Simulation summary

Compound  Space group  System  Functional  Result
trigonal Ga3NPAs  P3m1  -  SCAN  density of electronic states g(E) within roughly 0.4 eV on either side of the Fermi level 0.075 states/eV per atom
trigonal CSi3  P3m1  neutral silicon vacancy defect (v_Si) (next to 1 C), 36-atom supercell  PBEsol  density of electronic states g(E) within roughly 0.4 eV on either side of the Fermi level 0.182 states/eV per atom
trigonal ordered FeZn0.5Hg0.5Sb2  P-3m1  -  BLYP  density of electronic states g(E) within roughly 0.4 eV on either side of the Fermi level 0.776 states/eV per atom; spin polarization around the Fermi energy -58.52 %; largest single-site spin moment (m_max) 1.541 Bohr magnetons
trigonal TaW2MoN4  P-3m1  vanadium incorporated on the tantalum sublattice, site fraction 1/4  r2SCAN  density of electronic states g(E) within roughly 0.4 eV on either side of the Fermi level 0.427 states/eV per atom